Computed values

Q: What does r2SCAN+rVV10 give for amorphous zinc germanium indium oxide (Ge/(Zn+Ge+In) = 0.2, In/(Zn+Ge+In) = 0.06) (remark: a learned potential made the glass)?
A: The density ρ is 5.328 g/cm^3, the modulus of elasticity in tension is 85.9 GPa, the mean cationic coordination number ⟨CN⟩ is 4.26, the average bond length d_avg is 1.953 Å and the E_form is -1.63 eV atom⁻¹.

Task: estimate the r2SCAN meta-GGA result for W-Cu-Fe amorphous alloy (25 at.% Cu and 17 at.% Fe, balance W) (remark: a learned potential made the glass).
Answer: density ρ 15.23 g/cm^3, CN_avg 12.5, average bond length d_avg 2.739 Å and E_form 0.424 eV atom⁻¹

Task: estimate the r2SCAN+rVV10 result for amorphous hafnium silicon lutetium aluminum oxide (Si/(Hf+Si+Lu+Al) = 0.23, Lu/(Hf+Si+Lu+Al) = 0.16, Al/(Hf+Si+Lu+Al) = 0.11) (remark: a learned potential made the glass).
Answer: density ρ 7.004 g/cm^3, modulus of elasticity in tension 113 GPa, mean cationic coordination number ⟨CN⟩ 5.50, average bond length d_avg 2.019 Å and E_form -3.48 eV atom⁻¹

Task: estimate the r2SCAN+rVV10 result for a-S-Te-Ge (34 at.% Te and 20 at.% Ge, balance S) (remark: a learned potential made the glass).
Answer: density ρ 3.936 g/cm^3, modulus of elasticity in tension 17.6 GPa, CN_avg 2.44, average bond length d_avg 2.396 Å and E_form -0.126 eV atom⁻¹

Task: estimate the r2SCAN+rVV10 result for a-SiAlYON (27.2 at.% Si, 12.5 at.% Al, 2.1 at.% Y, 22.1 at.% O and 36.1 at.% N) (remark: a learned potential made the glass).
Answer: density ρ 3.110 g/cm^3, modulus of elasticity in tension 182 GPa, mean cationic coordination number ⟨CN⟩ 4.21, average bond length d_avg 1.806 Å and E_form -1.86 eV atom⁻¹

Task: estimate the r2SCAN+rVV10 result for a-Si3Te5S2 (remark: a learned potential made the glass).
Answer: density ρ 3.851 g/cm^3, modulus of elasticity in tension 13.5 GPa, CN_avg 2.62, average bond length d_avg 2.436 Å and E_form -0.165 eV atom⁻¹

Q: What does r2SCAN+rVV10 give for amorphous Si76B24 oxynitride with 18% N (remark: a learned potential made the glass)?
A: The density ρ is 2.163 g/cm^3, the modulus of elasticity in tension is 69.4 GPa, the mean cationic coordination number ⟨CN⟩ is 3.72, the average bond length d_avg is 1.600 Å and the E_form is -2.44 eV atom⁻¹.

Task: estimate the r2SCAN+rVV10 result for amorphous Bi15Nb15Zr6Te64 oxide (remark: a learned potential made the glass).
Answer: density ρ 5.802 g/cm^3, modulus of elasticity in tension 47.9 GPa, mean cationic coordination number ⟨CN⟩ 4.63, average bond length d_avg 2.045 Å and E_form -1.60 eV atom⁻¹

Task: estimate the r2SCAN meta-GGA result for Ni-B-Ta amorphous alloy (35 at.% B and 15 at.% Ta, balance Ni) (remark: a learned potential made the glass).
Answer: density ρ 10.06 g/cm^3, CN_avg 11.5, average bond length d_avg 2.388 Å and E_form -0.229 eV atom⁻¹

Task: estimate the r2SCAN+rVV10 result for amorphous bismuth titanium oxide (Ti/(Bi+Ti) = 0.39) (remark: a learned potential made the glass).
Answer: density ρ 7.224 g/cm^3, modulus of elasticity in tension 66.3 GPa, mean cationic coordination number ⟨CN⟩ 5.51, average bond length d_avg 2.173 Å and E_form -2.19 eV atom⁻¹

Task: estimate the r2SCAN+rVV10 result for a-HfSiON (30.8 at.% Hf, 7.7 at.% Si, 30.8 at.% O and 30.8 at.% N) (remark: a learned potential made the glass).
Answer: density ρ 8.842 g/cm^3, modulus of elasticity in tension 167 GPa, mean cationic coordination number ⟨CN⟩ 5.70, average bond length d_avg 2.086 Å and E_form -2.54 eV atom⁻¹

Task: estimate the r2SCAN+rVV10 result for a-SiSb6S3 (remark: a learned potential made the glass).
Answer: density ρ 4.734 g/cm^3, modulus of elasticity in tension 24.3 GPa, CN_avg 2.88, average bond length d_avg 2.640 Å and E_form -0.144 eV atom⁻¹

Q: What does r2SCAN+rVV10 give for amorphous Al69B31 oxide (remark: a learned potential made the glass)?
A: The density ρ is 2.862 g/cm^3, the modulus of elasticity in tension is 124 GPa, the mean cationic coordination number ⟨CN⟩ is 4.20, the average bond length d_avg is 1.719 Å and the E_form is -3.00 eV atom⁻¹.

Task: estimate the r2SCAN meta-GGA result for Ti-Zr-Pt amorphous alloy (32 at.% Zr and 26 at.% Pt, balance Ti) (remark: a learned potential made the glass).
Answer: density ρ 8.942 g/cm^3, CN_avg 12.4, average bond length d_avg 2.981 Å and E_form -0.516 eV atom⁻¹

Task: estimate the r2SCAN meta-GGA result for amorphous Co37Fe30Y20Ni13 (remark: a learned potential made the glass).
Answer: density ρ 7.106 g/cm^3, average bond length d_avg 2.736 Å and E_form -0.00565 eV atom⁻¹

Q: What does a learned potential give for amorphous aluminum silicon yttrium oxide (Si/(Al+Si+Y) = 0.22, Y/(Al+Si+Y) = 0.08)?
A: The density ρ is 3.014 g/cm^3, the atomic density (N) is 81.76 atoms/nm³ and the mean cationic coordination number is 4.532.